DFT results

In₂S₃ (Pbcn, orthorhombic) was studied in r2SCAN, of the electrons alone, at long wavelengths, where its birefringence equals 0.047 and its refractive index equals 2.892. In experiments on In2S3 (γ, P-3m1), the refractive index is 3.06 (300 K, As-doped).